r²SCAN gives EuAgBi (space group P63mc) a formation energy per atom of -0.7 eV/atom.
HSE06+D3 predicts that triclinic Se5S3 (space group P1) has a ρ of 3.353 g/cm3, a ⟨d_NN⟩ of 2.164 Å, an a-axis lattice constant of 5.557 Å, a b-axis lattice constant of 7.178 Å, a c-axis lattice parameter of 7.162 Å and an avg. NN distance (S) of 2.141 Å.
PET-OMAD-S (machine-learned potential) predicts that tetragonal PdHf2Mg2 (space group I4/mmm) has a formation energy per atom of -0.2 eV/atom.
r²SCAN gives trigonal Al7Ag2 (space group P-31m) an a-axis lattice constant of 5.007 Å, a c-axis lattice parameter of 6.749 Å, a ρ of 4.584 g/cm3 and a ⟨d_NN⟩ of 2.782 Å.
r²SCAN predicts that rhombohedral barium hexafluorostannate (space group R-3m) has a minimum optical phonon frequency ω_min at the Γ point (imaginary modes negative) of -53.15 cm-1.
BLYP predicts that hexagonal RuNbSi (space group P-6m2) (+1% biaxial strain in the (10-10) plane) has a density of states N(E) averaged over approximately E_F ± 0.2 eV of 0.599 states/eV per atom, a mean carrier speed at the Fermi energy of 4.772 10⁵ m/s, a strain energy of 2.798 meV atom⁻¹ and a ⟨σ_∥⟩ (tension positive) of 2.830 GPa.
r²SCAN gives tetragonal ordered Mg0.75Zn0.25Se (space group I-42m) a minimum optical phonon frequency ω_min at the Γ point (imaginary modes negative) of 80.91 cm-1, an average high-frequency dielectric constant of 4.684, a mean long-wavelength refractive index of 2.164 and an optical anisotropy Δn (n_e − n_o) of 0.001.
AM05 gives tetragonal Al3PdCo2 (space group P4/mmm) an elastic stiffness constant C33 of 238.7 GPa, an elastic stiffness constant C44 of 123.6 GPa, a Hill-averaged Poisson ratio of 0.273, a longitudinal wave speed c_L in a polycrystal of 6.761 km/s, a transverse wave speed c_T in a polycrystalline solid of 3.778 km/s and a Debye temperature from elastic wave velocities of 544.0 K.
PBEsol gives tetragonal Ba3STe2 (space group I4/mmm) an elastic stiffness constant C13 of 10.83 GPa, an elastic stiffness constant C33 of 86.38 GPa, an elastic stiffness constant C44 of 12.60 GPa, a Hill-averaged Poisson ratio of 0.263, a longitudinal wave speed c_L in a polycrystal of 3.499 km/s and a transverse wave speed c_T in a polycrystalline solid of 1.986 km/s.
r²SCAN gives rhombohedral NaIBr6 (space group R-3) a compression modulus of 12 GPa.
GFN1-xTB (tight binding) predicts that cooperite (platinum monosulfide) (-2.4% biaxial strain in the (110) plane) (remark: doubtful: it relaxed to a cell whose proportions differ from the given one's by over 8%) has a strain energy of 6.394 meV atom⁻¹ and a ⟨σ_∥⟩ (tension positive) of -2.269 GPa.
PBEsol predicts that rhombohedral Pb2ScLiO6 (space group R3) (+0.8% uniaxial strain along [11-20]) has a calculated bandgap of 1.2 eV.
r²SCAN predicts that SrAuZn (space group Imma) (on the lattice of SrRhZn) has a λ_e-ph of 0.505 and an electron mean free path at 300 K of 6.244 nm.
r²SCAN predicts that ScNiAs (space group F-43m) has a compression modulus of 126 GPa.
r²SCAN predicts that rhombohedral VNb2S3 (space group R32) has a V/N of 15 Å³/atom.
r²SCAN gives trigonal Sr2H3Br (space group P-3m1) a formation energy per atom of -1.2 eV/atom.